Calculated properties

formula	symmetry	case	theory	remark	isotropic ²⁷Al hyperfine coupling a [MHz]	axial ²⁷Al hyperfine coupling b (A∥ = a + 2b) [MHz]
aluminum nitride	-	C_N-Hf_Al complex, charge -1, spin 1/2, about Cs symmetry, nucleus: Al with 4 N at 1.85 to 1.90 Å, 5.32 Å from the atom with the most spin, mean of 2 alike	DD-PBE0 on HSE06 geometries	the isotropic part lacks core polarization	24.0	1.05
α-alumina	R-3c, No. 167	point defect Ir_Al, charge +3, spin 3/2, about C3 symmetry, nucleus: Al with 6 O at 1.78 to 2.12 Å, 2.92 Å from the atom with the most spin, mean of 3 alike	r2SCAN on HSE06 geometries	the isotropic part lacks core polarization	2.48	0.91